DFT results

Compound & Symmetry & Theory & Remark & ΔH$_f$ [eV per atom] \\
\hline
monoclinic calcium indate & P2$_1$/m & LDA & doubtful: it includes the strain energy of another functional's geometry & -2.3 \\
tetragonal CdAlLa$_2$ & P4/mmm & RPA@r2SCAN & - & -0.4 \\
monoclinic ScSb$_2$S$_4$Br & C2/m & PET-MAD-S 1.6 (machine-learned potential) & - & -1.0 \\
trigonal PtHfS$_2$Se$_2$ & P$\bar{3}$m1 & LDA & - & -1.0 \\
tetragonal PdZr$_2$P$_3$ & P$\bar{4}$m2 & PBEsol & - & -1.0 \\
rhombohedral PbSn$_4$Si$_3$ & R3m & PBEsol & - & 0.2 \\
SnMo3Se2Te6 & P3m1 & TPSS & doubtful: it includes the strain energy of another functional's geometry & -0.2 \\
orthorhombic Rh$_6$Li$_3$SiGe$_2$ & Immm & r2SCAN & - & -0.7 \\